Calculated properties

Task: estimate the r²SCAN result for cleavage on the (110) plane of AlN (F-43m) (cut between atomic planes 1.54 Å apart, with Al and N outermost on both sides).
Answer: decohesion stress at 0.15 Å opening without atomic relaxation 26.7 GPa, decohesion stress at 0.3 Å opening without atomic relaxation 40.3 GPa, decohesion stress at 0.45 Å opening without atomic relaxation 45.4 GPa, decohesion stress at 0.52 Å opening without atomic relaxation 45.8 GPa, decohesion stress at 0.6 Å opening without atomic relaxation 45.4 GPa and decohesion stress at 0.8 Å opening without atomic relaxation 41.1 GPa

Q: What does r²SCAN give for cleavage on the (210) plane of SrO (Fm-3m) (cut between atomic planes 1.15 Å apart, with Sr and O outermost on both sides)?
A: The decohesion stress at 0.15 Å opening without atomic relaxation is 7.00 GPa, the decohesion stress at 0.3 Å opening without atomic relaxation is 11.0 GPa, the decohesion stress at 0.45 Å opening without atomic relaxation is 13.0 GPa, the decohesion stress at 0.6 Å opening without atomic relaxation is 13.6 GPa, the decohesion stress at 0.8 Å opening without atomic relaxation is 13.2 GPa and the decohesion stress at 1.05 Å opening without atomic relaxation is 11.8 GPa.

Task: estimate the r²SCAN result for cleavage fracture on (11-20) planes in rhombohedral Bi (bismuth) (R-3m) (A7 structure, cleaved between atomic layers separated by 2.27 Å).
Answer: decohesion stress at 1.05 Å opening without atomic relaxation 7.18 GPa, decohesion stress at 1.4 Å opening without atomic relaxation 5.55 GPa, decohesion stress at 1.9 Å opening without atomic relaxation 3.15 GPa, decohesion stress at 2.6 Å opening without atomic relaxation 1.17 GPa and decohesion stress at 3.6 Å opening without atomic relaxation 0.29 GPa

Task: estimate the r²SCAN result for cleavage on the (011) plane of TiSi2 (Cmcm) (C49 structure, axes a < c < b, a corrugated cut whose sides interlock by 0.40 Å, with Si outermost on both sides) (remark: this cut was chosen for its relaxed work, and a flat one may break fewer bonds).
Answer: decohesion stress at 0.15 Å opening without atomic relaxation 16.7 GPa, decohesion stress at 0.3 Å opening without atomic relaxation 27.0 GPa, decohesion stress at 0.45 Å opening without atomic relaxation 32.4 GPa, decohesion stress at 0.6 Å opening without atomic relaxation 33.7 GPa, decohesion stress at 0.8 Å opening without atomic relaxation 29.0 GPa and decohesion stress at 1.05 Å opening without atomic relaxation 17.9 GPa